Task: estimate the DFT-r2SCAN result for tetragonal YAu₂Al₂ in #129.
Answer: formation energy -0.79 eV/atom

Task: estimate the DFT-r2SCAN result for V2MnAl in Immm.
Answer: formation energy -0.27 eV/atom

Q: What does DFT-r2SCAN give for rhombohedral Au₂CuSn in #160?
A: The formation energy is 0.00 eV/atom.

Task: estimate the DFT-r2SCAN result for chlorapatite (Ca₅(PO₄)₃Cl) in #176.
Answer: formation energy -3.15 eV/atom
Measurements on Ca10(PO4)6Cl2 (apatite) find a formation enthalpy of -13322 kJ/mol, or -3.2875 eV/atom.

Q: What does DFT-r2SCAN give for monoclinic GdVO₂(SeO₃)₂ in #11?
A: The formation energy is -1.99 eV/atom.

Q: What does DFT-r2SCAN give for cubic ScNiCu₄ in #216?
A: The formation energy is -0.15 eV/atom.

Task: estimate the DFT-r2SCAN result for cubic K₂PbUO₆ in #225.
Answer: formation energy -2.30 eV/atom

Q: What does DFT-r2SCAN give for rhombohedral BaPdSn₂ in #166?
A: The formation energy is -0.74 eV/atom.